Calculated properties

1. CuAu-ordered GaAlAs2, bismuth dopant on a gallium site, an ordered alloy: HSE06 emission width at 300 K (electron capture at charge +1) 0.22 eV
2. SiMe3(NEt2) adsorbed on Si(100)-(2×1), with one H on each dimer atom, coverage 0.85 per nm², intact: r2SCAN+rVV10 deformation energy of the surface 0.00 eV, deformation energy of the adsorbate 0.01 eV, interaction energy of the deformed adsorbate and surface -0.55 eV, nonlocal dispersion term of the adsorption energy -0.44 eV
3. 2H-WS2, rhodium dopant on a tungsten site: DD-RSH-CAM (remark: less sure for a partly filled d or f shell) transition level above valence band (0/-1) 0.73 eV, transition level below conduction band (0/-1) 0.89 eV
4. the reaction HCN* → CH* + N* on Co(0001): rev-vdW-DF2 (remark: this method missed its lab check) activation barrier from the adsorbed reactant 1.21 eV, energy of the transition state relative to the gas-phase reactant -0.70 eV
5. aqueous oxidation of the Si-As bond of Si(OH)3-AsH2 (a cluster model of arsenic-doped silicon) by peracetic acid, 3 further explicit waters, etchant at 1 mol/L, multistep oxidation: LC-ωPBE-D3(BJ)/SMD//B3LYP-D4 (remark: this method missed its lab check) Gibbs energy of the product complex relative to the separated reactants (25 °C) -381.1 kJ/mol
6. reaction Rh(cod)(Cp)* → Rh(Cp)* + cod* on Rh(111) precovered with 5.1 O per nm², 1.57 nm² cell, cod: 1,5-cyclooctadiene: harmonic transition-state theory on RPBE//rev-vdW-DF2 (remark: DFT didn't follow the whole path; may be too fast, as any rise to the separated fragments isn't counted; the reactant is unbound in this method, so this means little) log10 of the forward rate constant in s⁻¹ (200 °C) -7.3, log10 of the forward rate constant in s⁻¹ (300 °C) -3.9, log10 of the forward rate constant in s⁻¹ (400 °C) -1.4
7. a-In–Ga–Zn–O with cation ratio In:Ga:Zn = 2:2:1, In atom (bonded to 5 O; 2.70 Å from the defect) at interstitial H (charge -1; as a hydroxyl; nearest metals Ga at 2.3 Å, In at 2.7 Å, Ga at 2.9 Å, In at 2.9 Å and Ga at 2.9 Å): r2SCAN (remark: not checked against measurements; a learned potential made the glass; metals trap two of the electrons, and in HSE06 such forms are almost never as stable as charge +1; without the cell's charged background, about 0.2 eV higher per unit of positive charge; with the core hole its sign may differ) initial-state In 1s binding-energy shift (relative to its element's mean in the defect-free film) 0.41 eV, initial-state In 1s binding-energy shift (relative to the same atom without the defect) 0.38 eV
8. atomic Cl adsorbed on 4H-SiC(0001), with one H on each top Si atom, coverage 1.02 per nm², reacted: HCl (with H from the surface, unbound): HSE06-D3//r2SCAN+rVV10 (remark: not checked against measurements; other products may be lower) reactive adsorption energy from the gas (negative if exothermic) -0.88 eV
9. amorphous SiO2 bearing 4.1 OH groups per square nanometer, surface O atom (bonded to Si, and to Al of the adsorbate; 0.3 Å below the adsorbate-free surface's top heavy atom) beside the adsorbed product of the step O-H* + AlCl3 → O-AlCl2* + HCl, coverage 0.69 per nm²: r2SCAN on r2SCAN+rVV10 geometries (remark: one small patch, and a learned potential made the glass; the surface is metastable, as it has a lower form; the product may have lower forms) Bader charge of O (ground state) -1.61 e, Bader charge of O (with the core hole, counting its charge) -0.88 e
10. clean TiN (100) facet, reaction MoO2Cl2 → MoO2Cl* + Cl* at a full inhibitor layer of butanal (bound by butanal → C4H7O* + ½ H2; 5.6 per nm²), 1.78 nm² cell: optB88-vdW//r2SCAN+rVV10 (remark: not checked against measurements; from a constrained structure, not a true saddle; the top may be a constrained point on the way into the layer) transition-state energy (relative to the separated reactants) 0.20 eV, shift of the transition-state energy by the inhibitor (inhibited less uninhibited surface, each at its best site) 3.68 eV
11. InGaZnO4 (P2/m), Hf on In's site next to a vacancy of O, with its cations ordered, on the In site with 6 O neighbours at a mean 2.19 Å and the O site with 1 Ga + 3 In neighbours at a mean 2.15 Å, net spin 0 μB at charge +3 and 1 μB at charge +2: HISS (remark: one charge is never the lowest (negative U); the pair isn't bound at some charges) mass-weighted displacement ΔQ between the charge states (+3/+2) 4.22 amu^½ Å, largest displacement of an atom between the charge states (+3/+2) 0.22 Å
12. anatase polymorph of TiO2 with substitution of 2 Ti by Sb and 2 O by N in every 8 formula units, lowest arrangement found, stress-free, space group Pmm2, the ideal anatase cell's axes a ≤ b: r2SCAN+rVV10 (remark: not checked against measurements; functionals disagree on whether it's polar; the cell is polar, so this may be a frozen ferroelectric's response; includes local shifts around the defects) ionic polarization from formal charges 8.1 μC/cm²
13. amorphous Al2O3 with 7.2 OH per nm², surface O atom (bonded to H and 2 Al; donating an H bond to O; 2.5 Å below the adsorbate-free surface's top heavy atom) beside reacted SiHCl3 (split into Cl2H2OSi (with OH from the slab, with no bond to the surface) and Cl (on Al)), coverage 0.90 per nm²: PBEsol ΔSCF on r2SCAN+rVV10 geometries (remark: its lab check passed, but had no case like this; one small patch, and a learned potential made the glass; the surface is metastable, as it has a lower form; other products may be lower) core-level O 1s binding energy (from the vacuum level of the adsorbate-free surface, calibrated to one measured line) 537.71 eV, core-level O 1s binding-energy shift (relative to the substrate's own line) 1.67 eV
14. clean molybdenum (110) versus OH-terminated amorphous SiO2 (4.1 OH/nm²), initial uptake of MoCl5 after the inhibitor C6H6 (100 Pa; a full layer wherever it stays), precursor at 10 Pa: transition-state theory on optB88-vdW//r2SCAN+rVV10 (no better than guessing on published processes) (remark: r2SCAN+rVV10 missed its lab check on sticking probabilities; first steps on ideal surfaces, not a film's selectivity; one patch of a glass that a learned potential made; the slab has a lower form; this approach missed its lab check on selectivity; uptake on Mo(110) may be too high; uptake on SiO2 may be too low) log10 of the uptake rate on Mo(110) over that on SiO2 (250 °C) 0.0, log10 of the uptake rate on Mo(110) over that on SiO2 (400 °C) 0.4, log10 of the uptake rate on Mo(110) over that on SiO2 (550 °C) 0.8
15. the gas-phase dissociative ionization e⁻ + SnFCl → SnF + Cl⁺ + 2 e⁻: B2GP-PLYP-D3(BJ)//ωB97X-D3(BJ) (remark: not checked against measurements) thermochemical threshold energy at 0 K 16.90 eV
16. a-In–Ga–Zn–O with cation ratio In:Ga:Zn = 1:4:1, O atom (bonded to 3 Ga; 2.81 Å from the defect) at interstitial H (charge -1; as a hydroxyl; nearest metals Ga at 2.4 Å, Ga at 2.4 Å, Ga at 2.4 Å, Ga at 2.5 Å and Ga at 2.8 Å): r2SCAN (remark: not checked against measurements; a learned potential made the glass; it may ionize in a larger cell; metals trap two of the electrons, and in HSE06 such forms are almost never as stable as charge +1; without the cell's charged background, about 0.2 eV higher per unit of positive charge; with the core hole its sign may differ) initial-state O 1s binding-energy shift (relative to its element's mean in the defect-free film) -0.15 eV, initial-state O 1s binding-energy shift (relative to the same atom without the defect) 0.03 eV
17. wurtzite AlN containing 8.33 at.% lutetium relative to total cations, (0001) film at +1% biaxial strain, one quasi-random Al44Lu4N48 cell, uniform polarization reversal through the layered hexagonal structure: r2SCAN+rVV10 mean travel of the anions relative to the cations 1.119 Å, effective charge of an anion over its travel -3.01 e
18. AlN (P63mc, hexagonal), ordered alloy with Sn substituting for 1 of 8 Al atoms, wurtzite structure, neutral Al7SnN8 cell of symmetry P3m1, in tension along [0001], other stresses relaxed: RPBE (remark: not checked against measurements; earlier instabilities weren't tested) ideal tensile strength (first peak of the true stress) 24.5 GPa, engineering tensile strain at the peak stress 11.2 %, change in the ideal tensile strength from the pure host's -31.0 %
19. a free-standing (100) film of 6 cation layers cut from non-polar orthorhombic (Pbcn) HfO2, indexed on a 4.9 × 5.7 × 5.2 Å cell, with 2 H2O taken up on each face per 30 Å² cell: r2SCAN+rVV10 (remark: not checked against measurements; sensitive to the arrangement of H; the k-mesh can miss a band edge) ionisation energy (mean of both faces) 7.56 eV, electron affinity (mean of both faces) 2.03 eV, calculated band gap (counting any surface states) 5.53 eV
20. HfZrO4 (P-1, triclinic), carbon dopant on an oxygen site, an ordered alloy, on the 2i site with 1 Hf + 2 Zr + 1 O neighbours at a mean 2.20 Å: DD-RSH-CAM distance from the C atom to its nearest neighbour, O (charge +1) 1.40 Å, displacement of the C atom from the lattice site (charge +1) 0.94 Å, distance from the C atom to its nearest neighbour, O (charge 0) 1.53 Å, displacement of the C atom from the lattice site (charge 0) 0.89 Å, distance from the C atom to its nearest neighbour, Zr (charge -1) 2.10 Å, displacement of the C atom from the lattice site (charge -1) 0.23 Å
21. gas-phase reaction Sn(iPr)(NMe2)3 + H2O → Sn(NMe2)3(OH) + C3H8: CCSD(T)//PBE0-D3(BJ) (remark: not checked against measurements; the barrier from the reactants' complex may be much higher) activation enthalpy at 298 K (one step, from separated reactants) 146.7 kJ/mol
22. MoCl5 adsorbed on bare Mo(110), coverage 0.89 per nm², reacted: split into MoCl (on Mo) and 4 × Cl (on Mo), 4 Mo-Cl bonds opened: vdW-DF2 (remark: the same calculation in r2SCAN+rVV10 missed its lab check; other products may be lower) reactive adsorption energy from the gas (negative if exothermic) -6.63 eV
23. Li and P co-doped wurtzite AlN (16.7% and 16.7% of cation sites, respectively), stress-free, one quasi-random Al32Li8P8N48 cell, single domain: LDA (remark: not checked against measurements; the gap is narrow, which makes responses unsure) elastic constant C11 296 GPa, elastic constant C12 105 GPa, elastic constant C13 96 GPa, elastic constant C33 234 GPa, elastic constant C44 90 GPa
24. V3Si (Pm-3n), randomly placed Si vacancies, 6.2 per 100 lattice sites, or 25% of the Si sites, atoms at rest, averaged over directions: r2SCAN + Kubo-Greenwood on PBEsol geometries (remark: not checked against measurements; many defects may have changed form on relaxing) residual resistivity 104 μΩ cm, residual resistivity per defect concentration 17 μΩ cm per % of sites